DFT results

Calculations on Ag5 Cu3 Pd1 (#44) with r2SCAN+rVV10 (remark: doubtful: it includes the strain energy of another functional's geometry) yield an energy of mixing from PdCu8 and PdAg8 in the I4/mmm structure of 85.05 meV/atom.